PBEsol predicts that InKI3 [R3] (remark: doubtful) has an average electronic part of the relative permittivity of 8.192 and a mean long-wavelength refractive index of 2.862.
PBEsol gives CdBaAsF [P4/nmm] (-1.5% [001] uniaxial strain) (remark: doubtful) an average electronic part of the relative permittivity of 8.597 and a mean long-wavelength refractive index of 2.932.
PBEsol gives PbNiCl6 [R-3] (remark: doubtful) an average electronic part of the relative permittivity of 12.92 and a mean long-wavelength refractive index of 3.594.
PBEsol gives K2PdHg2Cl8 [C2/m] an average electronic part of the relative permittivity of 3.614 and a mean long-wavelength refractive index of 1.901.
PBEsol predicts that CsAgCdS2 [I-4m2] (remark: doubtful) has an average electronic part of the relative permittivity of 5.954 and a mean long-wavelength refractive index of 2.440.
HLE16 gives Al4Si2SeS [Aem2] (remark: doubtful) an average electronic part of the relative permittivity of 8.164 and a mean long-wavelength refractive index of 2.857.
PBEsol gives Cd2MgSSe2 [Cm] (remark: doubtful) an average electronic part of the relative permittivity of 6.107 and a mean long-wavelength refractive index of 2.471.
r²SCAN+D3(BJ)-ATM gives AuTl2K3O2Te [P-4m2] (remark: doubtful) an average electronic part of the relative permittivity of 5.749 and a mean long-wavelength refractive index of 2.398.
PBEsol gives Cd3BeMg2Se6 [P3m1] (remark: doubtful) an average electronic part of the relative permittivity of 6.443 and a mean long-wavelength refractive index of 2.538.
r2SCAN gives C6H7BrO3 [P1] an average electronic part of the relative permittivity of 2.519 and a mean long-wavelength refractive index of 1.587.
PBEsol gives Al4InSb4As [I-4] (remark: doubtful) an average electronic part of the relative permittivity of 12.65 and a mean long-wavelength refractive index of 3.557.
PBEsol gives CdS [P3m1] (remark: doubtful) an average electronic part of the relative permittivity of 6.481 and a mean long-wavelength refractive index of 2.546. Experimentally, CdS (P63mc) has a refractive index of 2.5 (visible spectrum). Experimentally, CdS (wurtzite, P63mc) has an electronic permittivity of 5.4.
PBEsol gives SrBaSbCl [R3m] (remark: doubtful) an average electronic part of the relative permittivity of 7.134 and a mean long-wavelength refractive index of 2.671.
PBEsol predicts that Fr2TiH6 [P-3m1] (remark: doubtful) has an average electronic part of the relative permittivity of 5.078 and a mean long-wavelength refractive index of 2.253.
PBEsol gives Ba2Cu2Cd2Te5 [C2/m] (remark: doubtful) an average electronic part of the relative permittivity of 10.38 and a mean long-wavelength refractive index of 3.222.
PBEsol predicts that CsMg2I5 [C2] has an average electronic part of the relative permittivity of 3.491 and a mean long-wavelength refractive index of 1.869.
PBEsol gives Nb2CaS6 [C2/m] (remark: doubtful) an average electronic part of the relative permittivity of 10.25 and a mean long-wavelength refractive index of 3.202.
r2SCAN gives C3H6CrN2O6 [P21/m] an average electronic part of the relative permittivity of 2.892 and a mean long-wavelength refractive index of 1.700.
HLE16 gives RbKTiCl6 [I-4] an average electronic part of the relative permittivity of 2.820, a mean long-wavelength refractive index of 1.679 and a birefringence n_∥ − n_⊥ relative to the optic axis of 0.000.
PBEsol gives Cd4SSe2Te [I-42m] (remark: doubtful) an average electronic part of the relative permittivity of 8.292 and a mean long-wavelength refractive index of 2.880.
PBEsol gives InSc3N4 [Pm-3m] (remark: doubtful) an average electronic part of the relative permittivity of 12.63 and a mean long-wavelength refractive index of 3.554.
PBEsol predicts that GaBPAs [R3m] (remark: doubtful) has an average electronic part of the relative permittivity of 11.29 and a mean long-wavelength refractive index of 3.360.
PBEsol predicts that Cd2Mg2CsAs3 [P-4m2] (remark: doubtful) has an average electronic part of the relative permittivity of 10.26 and a mean long-wavelength refractive index of 3.203.
PBEsol gives CsBrF2 [P63/mmc] an average electronic part of the relative permittivity of 2.204, a mean long-wavelength refractive index of 1.485 and a birefringence n_∥ − n_⊥ relative to the optic axis of 0.181.